{"formula": "amorphous InGaZnO4", "case": "Ga atom (bonded to 5 O at 1.85 to 2.05 Å), defect-free, quenched sample 7", "xc": "LAK on r2SCAN geometries", "remark": "such values missed their lab check; a learned potential made the glass", "quadrupole coupling C_Q of ⁷¹Ga [MHz]": 16.4}
{"formula": "am-Ga₂O₃", "case": "Ga atom (bonded to 4 O; 3.89 Å from the defect) at an O vacancy holding one H (charge +1; as H on metal; the missing O was bonded to 3 Ga; nearest metals Ga at 1.9 Å, Ga at 2.2 Å, Ga at 2.3 Å, Ga at 3.3 Å and Ga at 3.7 Å)", "xc": "r²SCAN", "remark": "such values missed their lab check; a learned potential made the glass", "quadrupole coupling C_Q of ⁷¹Ga [MHz]": 25.2, "field-gradient asymmetry η": 0.53}
{"formula": "amorphous phase of In-Ga-Zn-O with 2:1:1 cation stoichiometry", "case": "Ga atom (bonded to 4 O; 3.15 Å from the defect) at an O vacancy (charge 0; the missing O was bonded to 1 In, 1 Ga and 1 Zn; nearest metals Ga at 1.5 Å, In at 1.7 Å, Zn at 2.0 Å, Ga at 3.1 Å and Zn at 3.5 Å)", "xc": "r²SCAN", "remark": "such values missed their lab check; a learned potential made the glass", "quadrupole coupling C_Q of ⁷¹Ga [MHz]": -16.3, "field-gradient asymmetry η": 0.49}
{"formula": "amorphous phase of In-Ga-Zn-O with 1:2:1 cation stoichiometry", "case": "Ga atom (with a share of the trapped electrons; neighbours O at 1.84, 1.90 and 1.92 Å; nearest metal In at 2.67 Å; 1.55 Å from the defect) at an O vacancy holding one H (charge -1; as H on metal; the missing O was bonded to 2 In and 1 Ga; nearest metals Ga at 1.6 Å, In at 1.9 Å, In at 2.3 Å, In at 3.2 Å and Zn at 3.3 Å)", "xc": "r²SCAN", "remark": "such values missed their lab check; a learned potential made the glass; metals trap two of the electrons, and in HSE06 such forms are almost never as stable as charge +1", "quadrupole coupling C_Q of ⁷¹Ga [MHz]": 18.1, "field-gradient asymmetry η": 0.25}
{"formula": "amorphous phase of In-Ga-Zn-O with 2:3:1 cation stoichiometry", "case": "Ga atom (bonded to 5 O; to 4 O without the defect; 3.89 Å from the defect) at an O vacancy holding one H (charge -1; as H on metal; the missing O was bonded to 2 In and 1 Ga; nearest metals Ga at 1.8 Å, In at 2.2 Å, In at 2.2 Å, Ga at 3.4 Å and In at 3.5 Å)", "xc": "HSE06 on r2SCAN geometries", "remark": "such values missed their lab check; a learned potential made the glass; it may ionize in a larger cell; metals trap two of the electrons, and in HSE06 such forms are almost never as stable as charge +1; includes a lasting rearrangement of the glass", "quadrupole coupling C_Q of ⁷¹Ga [MHz]": -12.3}
{"formula": "amorphous phase of In-Ga-Zn-O with 1:3:2 cation stoichiometry", "case": "Ga atom (neighbours O at 1.81, 1.82, 1.87 and 1.91 Å; nearest metal Zn at 3.08 Å; 2.39 Å from the defect) at interstitial H (charge +1; as a hydroxyl; nearest metals Ga at 2.4 Å, Zn at 2.5 Å, Ga at 2.9 Å, In at 3.0 Å and In at 3.0 Å)", "xc": "LAK on r2SCAN geometries", "remark": "such values missed their lab check; a learned potential made the glass", "quadrupole coupling C_Q of ⁷¹Ga [MHz]": 16.0, "field-gradient asymmetry η": 0.83}